Computed values

gaseous Zn(SMe)2, name: bis(methanethiolato)zinc by binary-encounter-Bethe (BEB) theory on Hartree-Fock orbitals with an ωB97M-V threshold (remark: not checked against measurements) -> electron-impact TICS at 70 eV 16.1 Å², electron-impact TICS at 100 eV 15.4 Å², electron-impact TICS at 200 eV 12.1 Å², electron-impact TICS at 500 eV 7.18 Å², electron-impact TICS at 1000 eV 4.42 Å²
gaseous BBr2, name: boron dibromide by binary-encounter-Bethe (BEB) theory on Hartree-Fock orbitals with an ωB97M-V threshold (remark: not checked against measurements) -> electron-impact TICS at 70 eV 9.55 Å², electron-impact TICS at 100 eV 8.95 Å², electron-impact TICS at 200 eV 6.70 Å², electron-impact TICS at 500 eV 3.76 Å², electron-impact TICS at 1000 eV 2.23 Å²
gaseous InMe2(dmp), name: (3-dimethylaminopropyl)dimethylindium (DADI) by binary-encounter-Bethe (BEB) theory on Hartree-Fock orbitals with an ωB97M-V threshold (remark: not checked against measurements) -> electron-impact TICS at 70 eV 25.3 Å², electron-impact TICS at 100 eV 24.8 Å², electron-impact TICS at 200 eV 19.9 Å², electron-impact TICS at 500 eV 11.8 Å², electron-impact TICS at 1000 eV 7.20 Å²
gaseous SnEtCl, name: chloro(ethyl)tin by binary-encounter-Bethe (BEB) theory on Hartree-Fock orbitals with an ωB97M-V threshold (remark: not checked against measurements) -> electron-impact TICS at 70 eV 13.1 Å², electron-impact TICS at 100 eV 12.3 Å², electron-impact TICS at 200 eV 9.33 Å², electron-impact TICS at 500 eV 5.27 Å², electron-impact TICS at 1000 eV 3.15 Å²
gaseous cyclopentanone by binary-encounter-Bethe (BEB) theory on Hartree-Fock orbitals with an ωB97M-V threshold (remark: not checked against measurements) -> electron-impact TICS at 70 eV 12.5 Å², electron-impact TICS at 100 eV 12.4 Å², electron-impact TICS at 200 eV 10.2 Å², electron-impact TICS at 500 eV 6.07 Å², electron-impact TICS at 1000 eV 3.71 Å²
gaseous GeF(NH2)2, name: diamidofluorogermanium by binary-encounter-Bethe (BEB) theory on Hartree-Fock orbitals with an ωB97M-V threshold (remark: not checked against measurements) -> electron-impact TICS at 70 eV 8.60 Å², electron-impact TICS at 100 eV 8.60 Å², electron-impact TICS at 200 eV 7.12 Å², electron-impact TICS at 500 eV 4.32 Å², electron-impact TICS at 1000 eV 2.66 Å²
gaseous GeBr3, name: tribromogermyl radical by binary-encounter-Bethe (BEB) theory on Hartree-Fock orbitals with an ωB97M-V threshold (remark: not checked against measurements) -> electron-impact TICS at 70 eV 14.5 Å², electron-impact TICS at 100 eV 13.5 Å², electron-impact TICS at 200 eV 10.0 Å², electron-impact TICS at 500 eV 5.59 Å², electron-impact TICS at 1000 eV 3.31 Å²
gaseous InOCl, name: chlorooxoindium by binary-encounter-Bethe (BEB) theory on Hartree-Fock orbitals with an ωB97M-V threshold (remark: not checked against measurements) -> electron-impact TICS at 70 eV 8.82 Å², electron-impact TICS at 100 eV 8.73 Å², electron-impact TICS at 200 eV 7.23 Å², electron-impact TICS at 500 eV 4.46 Å², electron-impact TICS at 1000 eV 2.77 Å²
gaseous AlCl(NHMe), name: chloro(methylamido)aluminium by binary-encounter-Bethe (BEB) theory on Hartree-Fock orbitals with an ωB97M-V threshold (remark: not checked against measurements) -> electron-impact TICS at 70 eV 11.3 Å², electron-impact TICS at 100 eV 10.8 Å², electron-impact TICS at 200 eV 8.33 Å², electron-impact TICS at 500 eV 4.78 Å², electron-impact TICS at 1000 eV 2.87 Å²
gaseous Te(CF3)2, name: bis(trifluoromethyl)tellurium by binary-encounter-Bethe (BEB) theory on Hartree-Fock orbitals with an ωB97M-V threshold (remark: not checked against measurements) -> electron-impact TICS at 70 eV 11.4 Å², electron-impact TICS at 100 eV 12.0 Å², electron-impact TICS at 200 eV 10.7 Å², electron-impact TICS at 500 eV 6.96 Å², electron-impact TICS at 1000 eV 4.42 Å²
gaseous Ga(OAc)2, name: bis(acetato)gallium by binary-encounter-Bethe (BEB) theory on Hartree-Fock orbitals with an ωB97M-V threshold (remark: not checked against measurements) -> electron-impact TICS at 70 eV 15.5 Å², electron-impact TICS at 100 eV 15.8 Å², electron-impact TICS at 200 eV 13.6 Å², electron-impact TICS at 500 eV 8.55 Å², electron-impact TICS at 1000 eV 5.38 Å²
gaseous pyrazine by binary-encounter-Bethe (BEB) theory on Hartree-Fock orbitals with an ωB97M-V threshold (remark: not checked against measurements) -> electron-impact TICS at 70 eV 10.8 Å², electron-impact TICS at 100 eV 10.7 Å², electron-impact TICS at 200 eV 8.75 Å², electron-impact TICS at 500 eV 5.24 Å², electron-impact TICS at 1000 eV 3.20 Å²
gaseous SnCl2(NEt2), name: dichloro(diethylamido)tin by binary-encounter-Bethe (BEB) theory on Hartree-Fock orbitals with an ωB97M-V threshold (remark: not checked against measurements) -> electron-impact TICS at 70 eV 22.3 Å², electron-impact TICS at 100 eV 21.5 Å², electron-impact TICS at 200 eV 16.7 Å², electron-impact TICS at 500 eV 9.63 Å², electron-impact TICS at 1000 eV 5.79 Å²
gaseous SiHBrI2, name: bromodiiodosilane by binary-encounter-Bethe (BEB) theory on Hartree-Fock orbitals with an ωB97M-V threshold (remark: not checked against measurements) -> electron-impact TICS at 70 eV 16.9 Å², electron-impact TICS at 100 eV 15.5 Å², electron-impact TICS at 200 eV 11.3 Å², electron-impact TICS at 500 eV 6.21 Å², electron-impact TICS at 1000 eV 3.66 Å²
gaseous SiMe3(iBu), name: isobutyltrimethylsilane by binary-encounter-Bethe (BEB) theory on Hartree-Fock orbitals with an ωB97M-V threshold (remark: not checked against measurements) -> electron-impact TICS at 70 eV 22.6 Å², electron-impact TICS at 100 eV 21.9 Å², electron-impact TICS at 200 eV 17.1 Å², electron-impact TICS at 500 eV 9.92 Å², electron-impact TICS at 1000 eV 5.98 Å²
gaseous Rh(PF3)3, name: tris(trifluorophosphine)rhodium by binary-encounter-Bethe (BEB) theory on Hartree-Fock orbitals with an ωB97M-V threshold (remark: not checked against measurements; Hartree-Fock's electronic state may differ from DFT's) -> electron-impact TICS at 70 eV 18.1 Å², electron-impact TICS at 100 eV 19.4 Å², electron-impact TICS at 200 eV 17.7 Å², electron-impact TICS at 500 eV 11.6 Å², electron-impact TICS at 1000 eV 7.38 Å²
gaseous POI2, name: diiodooxophosphorus by binary-encounter-Bethe (BEB) theory on Hartree-Fock orbitals with an ωB97M-V threshold (remark: not checked against measurements) -> electron-impact TICS at 70 eV 13.5 Å², electron-impact TICS at 100 eV 12.7 Å², electron-impact TICS at 200 eV 9.61 Å², electron-impact TICS at 500 eV 5.44 Å², electron-impact TICS at 1000 eV 3.24 Å²
gaseous MoMeCl5, name: pentachloro(methyl)molybdenum by binary-encounter-Bethe (BEB) theory on Hartree-Fock orbitals with an ωB97M-V threshold (remark: not checked against measurements; Hartree-Fock's electronic state may differ from DFT's) -> electron-impact TICS at 70 eV 21.7 Å², electron-impact TICS at 100 eV 21.1 Å², electron-impact TICS at 200 eV 16.6 Å², electron-impact TICS at 500 eV 9.63 Å², electron-impact TICS at 1000 eV 5.81 Å²
gaseous Cu(acac)(C2H4), name: (acetylacetonato)(ethylene)copper by binary-encounter-Bethe (BEB) theory on Hartree-Fock orbitals with an ωB97M-V threshold (remark: not checked against measurements; Hartree-Fock's electronic state may differ from DFT's) -> electron-impact TICS at 70 eV 20.1 Å², electron-impact TICS at 100 eV 20.5 Å², electron-impact TICS at 200 eV 17.8 Å², electron-impact TICS at 500 eV 11.3 Å², electron-impact TICS at 1000 eV 7.11 Å²
gaseous Se(NH2)2, name: diamidoselenium by binary-encounter-Bethe (BEB) theory on Hartree-Fock orbitals with an ωB97M-V threshold (remark: not checked against measurements) -> electron-impact TICS at 70 eV 9.12 Å², electron-impact TICS at 100 eV 8.78 Å², electron-impact TICS at 200 eV 6.87 Å², electron-impact TICS at 500 eV 3.99 Å², electron-impact TICS at 1000 eV 2.41 Å²
gaseous Sn(OtBu)2, name: bis(tert-butoxo)tin by binary-encounter-Bethe (BEB) theory on Hartree-Fock orbitals with an ωB97M-V threshold (remark: not checked against measurements) -> electron-impact TICS at 70 eV 27.4 Å², electron-impact TICS at 100 eV 26.9 Å², electron-impact TICS at 200 eV 21.5 Å², electron-impact TICS at 500 eV 12.7 Å², electron-impact TICS at 1000 eV 7.70 Å²
gaseous GeMe2F, name: fluorodimethylgermanium by binary-encounter-Bethe (BEB) theory on Hartree-Fock orbitals with an ωB97M-V threshold (remark: not checked against measurements) -> electron-impact TICS at 70 eV 9.66 Å², electron-impact TICS at 100 eV 9.50 Å², electron-impact TICS at 200 eV 7.65 Å², electron-impact TICS at 500 eV 4.55 Å², electron-impact TICS at 1000 eV 2.77 Å²
gaseous Si(SH)2, name: bis(sulfanyl)silicon by binary-encounter-Bethe (BEB) theory on Hartree-Fock orbitals with an ωB97M-V threshold (remark: not checked against measurements) -> electron-impact TICS at 70 eV 11.3 Å², electron-impact TICS at 100 eV 10.5 Å², electron-impact TICS at 200 eV 7.69 Å², electron-impact TICS at 500 eV 4.25 Å², electron-impact TICS at 1000 eV 2.51 Å²
gaseous CoF(NH2), name: amidofluorocobalt by binary-encounter-Bethe (BEB) theory on Hartree-Fock orbitals with an ωB97M-V threshold (remark: not checked against measurements; Hartree-Fock's electronic state may differ from DFT's) -> electron-impact TICS at 70 eV 6.10 Å², electron-impact TICS at 100 eV 6.36 Å², electron-impact TICS at 200 eV 5.75 Å², electron-impact TICS at 500 eV 3.83 Å², electron-impact TICS at 1000 eV 2.46 Å²
gaseous SnH2(PH3), name: dihydrido(phosphine)tin by binary-encounter-Bethe (BEB) theory on Hartree-Fock orbitals with an ωB97M-V threshold (remark: not checked against measurements) -> electron-impact TICS at 70 eV 10.2 Å², electron-impact TICS at 100 eV 9.27 Å², electron-impact TICS at 200 eV 6.63 Å², electron-impact TICS at 500 eV 3.60 Å², electron-impact TICS at 1000 eV 2.11 Å²
gaseous AlS, name: aluminium monosulfide by binary-encounter-Bethe (BEB) theory on Hartree-Fock orbitals with an ωB97M-V threshold (remark: not checked against measurements) -> electron-impact TICS at 70 eV 7.96 Å², electron-impact TICS at 100 eV 7.14 Å², electron-impact TICS at 200 eV 5.04 Å², electron-impact TICS at 500 eV 2.71 Å², electron-impact TICS at 1000 eV 1.58 Å²
gaseous GaMe2(OMe), name: methoxodimethylgallium by binary-encounter-Bethe (BEB) theory on Hartree-Fock orbitals with an ωB97M-V threshold (remark: not checked against measurements) -> electron-impact TICS at 70 eV 13.0 Å², electron-impact TICS at 100 eV 12.9 Å², electron-impact TICS at 200 eV 10.6 Å², electron-impact TICS at 500 eV 6.46 Å², electron-impact TICS at 1000 eV 4.02 Å²
gaseous GeH2(OMe2), name: (dimethyl ether)dihydridogermanium by binary-encounter-Bethe (BEB) theory on Hartree-Fock orbitals with an ωB97M-V threshold (remark: not checked against measurements) -> electron-impact TICS at 70 eV 11.8 Å², electron-impact TICS at 100 eV 11.3 Å², electron-impact TICS at 200 eV 8.74 Å², electron-impact TICS at 500 eV 5.05 Å², electron-impact TICS at 1000 eV 3.04 Å²
gaseous ZrOI2, name: diiodooxozirconium by binary-encounter-Bethe (BEB) theory on Hartree-Fock orbitals with an ωB97M-V threshold (remark: not checked against measurements; Hartree-Fock's electronic state may differ from DFT's) -> electron-impact TICS at 70 eV 15.0 Å², electron-impact TICS at 100 eV 14.1 Å², electron-impact TICS at 200 eV 10.7 Å², electron-impact TICS at 500 eV 6.07 Å², electron-impact TICS at 1000 eV 3.64 Å²
gaseous ReOBr, name: bromooxorhenium by binary-encounter-Bethe (BEB) theory on Hartree-Fock orbitals with an ωB97M-V threshold (remark: not checked against measurements; Hartree-Fock's electronic state may differ from DFT's) -> electron-impact TICS at 70 eV 9.71 Å², electron-impact TICS at 100 eV 9.44 Å², electron-impact TICS at 200 eV 7.55 Å², electron-impact TICS at 500 eV 4.48 Å², electron-impact TICS at 1000 eV 2.73 Å²
gaseous YH(OEt)2, name: diethoxohydridoyttrium by binary-encounter-Bethe (BEB) theory on Hartree-Fock orbitals with an ωB97M-V threshold (remark: not checked against measurements; Hartree-Fock's electronic state may differ from DFT's) -> electron-impact TICS at 70 eV 18.2 Å², electron-impact TICS at 100 eV 18.0 Å², electron-impact TICS at 200 eV 14.6 Å², electron-impact TICS at 500 eV 8.68 Å², electron-impact TICS at 1000 eV 5.29 Å²
gaseous SnH3(NHMe), name: trihydrido(methylamido)tin by binary-encounter-Bethe (BEB) theory on Hartree-Fock orbitals with an ωB97M-V threshold (remark: not checked against measurements) -> electron-impact TICS at 70 eV 10.3 Å², electron-impact TICS at 100 eV 9.85 Å², electron-impact TICS at 200 eV 7.56 Å², electron-impact TICS at 500 eV 4.32 Å², electron-impact TICS at 1000 eV 2.59 Å²